| Formula | Case | Theory | Remark | Energy cost of removal at the easiest site found, with any ligands abstracted from the surface [eV] |
|---|---|---|---|---|
| germanium (110) surface, fully hydrogen-terminated with one H per top Ge atom, after adsorbing 1.5 H per nm² | removal of one surface atom as GeH4(g), surface area of 1.36 nm² per cell | HSE06//r2SCAN+rVV10 | not checked against measurements; a rebuilt layer, which a real surface needn't reach; an upper bound | 2.00 |
| bare Ag(100) following oxygen adsorption, 0.8 × 10¹⁴ cm⁻² O added | removal of one surface atom as AgO(g), surface area of 1.33 nm² per cell | RPBE//r2SCAN+rVV10 | not checked against measurements; an upper bound | 3.38 |
| initially bare Nb(110), after adsorbing 13.0 Br per nm² | removal of one surface atom as NbBr3(g), 0.92 nm² cell | rev-vdW-DF2//r2SCAN+rVV10 | not checked against measurements; a rebuilt layer, which a real surface needn't reach; an upper bound | 1.02 |
| bare W(110) following bromine adsorption, 10.6 × 10¹⁴ cm⁻² Br added | removal of one surface atom as WBr4(g), surface area of 0.85 nm² per cell | RPBE//r2SCAN+rVV10 | not checked against measurements; an upper bound | 1.02 |